H2 adsorbed on a full inhibitor layer of ethanol (bound by EtOH + OH* → C2H5O* + H2O; 5.4 per nm²) on amorphous Al2O3 with 7.2 OH per nm² (1.11 nm² cell) was studied in r²SCAN+rVV10 (remark: this method missed its lab check on layers' densities and losses; one patch of a glass that a learned potential made; the reference surface relaxed to a lower form; the slab has a lower form), where its molecular adsorption energy (negative if bound) equals -0.07 eV.

Within HSE06 on r²SCAN geometries, an In atom (neighbours O at 2.03, 2.08, 2.08 and 2.08 Å; nearest metal Zn at 3.02 Å; 2.51 Å from the defect) at an O vacancy holding one H (charge 0; as H on metal; the missing O was bonded to 3 In and 1 Ga; nearest metals In at 1.8 Å, In at 1.9 Å, In at 2.5 Å, In at 3.3 Å and In at 3.4 Å) in amorphous indium gallium zinc oxide with an atomic ratio of In:Ga:Zn = 4:1:1 (remark: not checked against measurements; a learned potential made the glass; it may ionize in a larger cell; this method's Ga and In couplings were 30 to 70% too small in two measured radicals; the isotropic part lacks core polarization; this form is never the stable one in HSE06) is found to have an isotropic ¹¹⁵In hyperfine coupling of 47.1 MHz, a principal ¹¹⁵In hyperfine value (smallest in size) of 45.0 MHz, a principal ¹¹⁵In hyperfine value (middle in size) of 46.3 MHz and a principal ¹¹⁵In hyperfine value (largest in size) of 50.1 MHz.

a single W interstitial in the interior of a freestanding, 4% biaxially tensile-strained 2H-WS2 monolayer was studied in r²SCAN+rVV10 (remark: not checked against measurements), where its formation energy when neutral (from bcc W) equals 4.28 eV, its formation energy when neutral (W-rich) equals 4.28 eV and its formation energy when neutral (S-rich) equals 6.67 eV.

Substitutional vanadium on the aluminum site in aluminum nitride (charge state +2, free-carrier scattering neglected, defect concentration 1 × 10²⁰ cm⁻³, directionally averaged) was studied in r²SCAN + T-matrix and Boltzmann transport (remark: this method missed its lab check on dopants that give free carriers; the defect's scattering is probably a little low), where its lattice thermal conductivity at 300 K (with only the defect's force-constant change) equals 257 W/(m K).

Migration of the oxygen interstitial in scandium trialuminide (space group Pm-3m) was studied in r²SCAN (remark: not checked against measurements), where its migration barrier for diffusion in three dimensions (without zero-point energy) equals 0.60 eV and its migration barrier for diffusion in three dimensions (with zero-point energy) equals 0.56 eV.

e + Si(SiH3)F → SiH3 + SiF+ + 2e (dissociative ionization, gas phase) was studied in ωB97M-V//ωB97X-D3(BJ) (remark: not checked against measurements), where its thermochemical threshold energy at 0 K equals 9.61 eV.

Within r²SCAN, an O atom (bonded to 1 In and 2 Ga at 1.81 to 2.20 Å) in low-density amorphous structure of InGaZnO4 at 5.24 grams per cubic centimetre (pristine, quenched model 3) (remark: such values missed their lab check; a learned potential made the glass; the sign means little, as η is near 1) is found to have a quadrupole coupling C_Q of ¹⁷O of 4.73 MHz and a field-gradient asymmetry η of 0.90.

Within RPBE//rev-vdW-DF2, CH2CO* → CH2C* + O* on Mo(110) is found to have an activation barrier from the adsorbed reactant of 0.54 eV and an energy of the transition state relative to the gas-phase reactant of -1.31 eV.

ZrO2 (tetragonal, P42/nmc) with [La] = 6.25% of cation sites, compensating [V_O] = 1.56% of O sites and the dopants filling consecutive cation planes normal to the FE-phase b axis one by one (unstrained Zr30La2O63 supercell) was studied in PBEsol (remark: the same calculation in r2SCAN+rVV10 missed its lab check), where its energy relative to the polar Pca21 phase equals 5.2 meV per formula unit.

Within LAK + Boltzmann transport with a constant relaxation time, fluorite-type lutetium dihydride (r2SCAN-relaxed structure) (remark: the same calculation in r2SCAN missed its lab check on Hall coefficients for a constant mean free path) is found to have an ordinary weak-field Hall coefficient at 295 K (negative if electron-like) of 0.028 ×10⁻¹⁰ m³/C.

gaseous Nb(SH)⁻ (quartet, anion of: (sulfanyl)niobium) was studied in ωB97X-D3(BJ) (remark: a ground state's spin is unsure), where its zero-point energy equals 0.216 eV.

The reaction N-H* + SiH2(NHtBu)2 → N-SiH(NHtBu)2* + H2 (first ligand exchange) on β-Si3N4(0001) with NH2 at 6.0 × 10¹⁴ cm⁻² and NH at 6.0 × 10¹⁴ cm⁻² (A_cell = 1.50 nm²) was studied in RPBE//r²SCAN+rVV10 (remark: r2SCAN+rVV10 missed its lab check on barriers; a higher saddle may lie on the way), where its activation barrier (from the adsorbed state) equals 1.74 eV, its transition-state energy (relative to the separated reactants) equals 2.10 eV, its reverse barrier (from the adsorbed products) equals 1.79 eV and its overall barrier (largest rise from any state to a later one, desorption included) equals 2.10 eV.

Mo/Cu(100) (single Mo adatom, 0.25 ML S) was studied in r²SCAN+rVV10 (remark: this method missed its lab check on metal adatoms; functionals disagree on its spin; the added element's arrangement is assumed; one such structure, met by chance), where its adsorption energy from the free atom, once it has entered or rearranged the surface equals -3.548 eV.

the gas-phase dissociation SiMeBr2 → SiBr2 + CH3 was studied in PBE0-D3(BJ)//ωB97X-D3(BJ) (remark: not checked against measurements), where its bond dissociation energy at 0 K equals 2.17 eV.

Within HISS, interstitial F in non-crystalline Ga-Zn oxide of metal ratio Ga:Zn = 1:1 (site where it relaxes to a fluoride ion in the -1 charge state, d(F–Zn) = 1.97, 2.08, 2.25 Å, EF = EC, μ_F = ½E(F2)) (remark: a learned potential made the glass; not checked against measurements; one site in one model) is found to have a formation energy (charge -1) of -3.88 eV.

an isolated pair of neutral P and V atoms (lowest electronic state found, classical scattering by the repulsive part of the potential, P striking V at rest, by laboratory energy) was studied in scalar-relativistic r²SCAN (remark: not checked against measurements), where its nuclear stopping cross section (at 161 eV) equals 233 eV Å², its nuclear stopping cross section (at 482 eV) equals 421 eV Å², its nuclear stopping cross section (at 1608 eV) equals 648 eV Å² and its nuclear stopping cross section (at 4824 eV) equals 866 eV Å².